Calculated properties

Task: estimate the r2SCAN meta-GGA result for Sc2NpO6 (space group P42/mnm, tetragonal).
Answer: average electron effective mass 18.00 m₀

Q: What does r2SCAN+U give for CoTaO4 (space group P2/c, monoclinic)?
A: The average electron effective mass is 2.00 m₀.

Task: estimate the r2SCAN meta-GGA result for Ag3Rh2NpS6 (space group C2/m).
Answer: average electron effective mass 0.70 m₀

Task: estimate the r2SCAN meta-GGA result for Hf(AsO4)F (space group C2/m, monoclinic).
Answer: average electron effective mass 1.10 m₀

Task: estimate the r2SCAN meta-GGA result for MgAgAs-type ErAuSn.
Answer: average electron effective mass 0.38 m₀

Task: estimate the r2SCAN+U result for Fr2NaMo3F12 (space group R-3m, rhombohedral).
Answer: average electron effective mass 0.60 m₀

Task: estimate the r2SCAN meta-GGA result for Ba2GeSi3O10 (space group P21).
Answer: average electron effective mass 0.52 m₀

Task: estimate the r2SCAN meta-GGA result for CuMoC2O4NH5 (space group P-1, triclinic).
Answer: average electron effective mass 20.00 m₀

Q: What does r2SCAN meta-GGA give for K2HfH6 (space group P-62m, hexagonal)?
A: The average electron effective mass is 2.00 m₀.

Q: What does r2SCAN+rVV10 give for KNbOBr4 (space group C2, monoclinic)?
A: The average electron effective mass is 2.20 m₀.

Q: What does r2SCAN+U give for MgV4O8F4 (space group P1)?
A: The average electron effective mass is 3.20 m₀.

Q: What does r2SCAN+rVV10 give for C18H14O4 (space group P-1, triclinic)?
A: The average electron effective mass is 4.50 m₀.